{"compound": "tetragonal V₂SiO₅", "space_group": "I4₁/amd", "method": "DFT (r2SCAN)", "site magnetic moment (max.) [μ_B]": 1.43, "saturation magnetization [T]": 0.00, "energy gain of the FM state over the most stable alternative spin configuration [meV per magnetic atom]": -73}
{"compound": "knebelite (MnFeSiO₄)", "method": "r2SCAN+U", "site magnetic moment (max.) [μ_B]": 4.22, "saturation magnetization [T]": 0.00, "energy gain of the FM state over the most stable alternative spin configuration [meV per magnetic atom]": -18}
{"compound": "rhombohedral Nd₅Mg", "space_group": "R32", "method": "r2SCAN+rVV10", "formation energy per atom [eV atom⁻¹]": 0.0}
{"compound": "Ruddlesden–Popper Dy₂Ti₂O₅S₂", "method": "hybrid DFT (HSE06)", "remark": "4f levels left out", "calculated electronic band gap [eV]": 1.9}